ordered Sn0.75Si0.25C in P-43m, (001) in-plane biaxial strain of -0.75% by PBE => energy relative to the unstrained cell 1.363 meV/atom, mean in-plane stress, positive in tension -1.919 GPa
Pt2CuTi in P4/mmm, external pressure of 16 GPa by PBEsol => volume 13.2 Å³ per atom
WSTe in R3m by HSE06@PBE => calculated band gap 0.93 eV
Ca3AsSb in Pm-3m, +2.4% uniaxial strain along [110] by vdW-DF-C09 => volume 32.1 Å³ per atom
Nb2C in P-3m1 by PBE => lattice constant a 3.135 Å, lattice constant c 4.986 Å, density 7.739 g/cm³, mean distance to the nearest neighbour 2.197 Å [measured: a = 3.128, c = 4.974 Å (Mo2C type, pseudohexagonal), density = 7.85 g/cm³ (Mo2C type, x-ray)]
ordered Hf0.5Zr0.5O2 in Pmmn, (001) in-plane biaxial strain of +1.6% by LDA => energy relative to the unstrained cell 9.911 meV/atom, mean in-plane stress, positive in tension 9.533 GPa
ScBi2AlO6 in R3 by LAK => mean electron mass 0.55 electron masses
NiAs-type SnCu in P6_3/mmc, uniaxial strain ε = -0.5% along [0001] by r2SCAN => lowest optical phonon at the zone centre (negative if imaginary) 110.2 cm⁻¹
ordered AlAs0.5Sb0.5 in P-4m2 by PBE => shear modulus (Hill average) 34.40 GPa, Young's modulus (Hill average) 85.82 GPa, elastic constant C11 108.6 GPa, elastic constant C12 20.93 GPa, elastic constant C13 40.37 GPa
Nb6CN2 in P312 by r2SCAN => density of states within about 0.2 eV of the Fermi level 0.308 states/eV per atom
Al2GaP3 in Cc by PBEsol => energy of formation -0.52 eV per atom
Ru2IrCo in P3m1, +1% biaxial strain in the (0001) plane by PBE => lattice constant a 2.732 Å, lattice constant c 25.19 Å, density 13.87 g/cm³, mean distance to the nearest neighbour 2.600 Å, shortest distance from Ru to its first shell of neighbours 2.562 Å, longest distance from Ru to its first shell of neighbours 2.732 Å
BiAlO3 in R-3c by PBEsol => mean electron mass 0.44 electron masses
AlBCSe in P3m1 by rVV10 => density of states within about 0.2 eV of the Fermi level 0.284 states/eV per atom, mean Fermi velocity 9.108 10⁵ m/s
ordered Ga0.75Al0.25Sb0.25P0.25As0.5 in Pm, (001) in-plane biaxial strain of +0.75% by PET-MAD-S 1.6+D3(BJ) (machine-learned potential) => volume 23.4 Å³ per atom
Ca2MgMoO6 in I4/m by PET-OMat-S (machine-learned potential) => volume 11.9 Å³ per atom
CoAg3 in P-6m2 by PBE => energy of formation 0.26 eV per atom
ScAlN2 in P3m1, -3.6% uniaxial strain along [11-20] by PBEsol => energy relative to the unstrained cell 9.366 meV/atom, uniaxial stress, positive in tension -7.022 GPa
Fe4Co3Ni in Im-3m by PBEsol (remark: without LO-TO splitting) => top optical phonon 313 cm⁻¹
MnIr3 in P63/mmc by PBEsol (remark: not the ground state) => net moment 0.40 μB per atom
WReS4 in P-6m2 by rev-vdW-DF2 => volume 17.8 Å³ per atom
ordered Mg0.8Zn0.2O in R-3m by rigid-ion Morse (force field) => bulk modulus 172 GPa
Si in Pm-3m, at 10 GPa by GFN1-xTB (tight binding) => density of states within about 0.2 eV of the Fermi level 0.585 states/eV per atom, mean Fermi velocity 8.378 10⁵ m/s, shear modulus (Hill average) 75.49 GPa, Young's modulus (Hill average) 196.1 GPa, elastic constant C11 334.3 GPa, elastic constant C12 76.41 GPa [measured: Si (Fd-3m) at ambient pressure: Young's modulus = 162 GPa; Si (diamond, Fd-3m) at ambient pressure: shear modulus = 67 GPa (298 K, in the (111) plane)]
Co3Fe in P4/mmm by PBE (remark: not the ground state) => density 8.873 g/cm³, mean distance to the nearest neighbour 2.476 Å, lattice constant a 3.515 Å, lattice constant c 7.049 Å, mean distance from the Co site to its 12 nearest neighbours 2.488 Å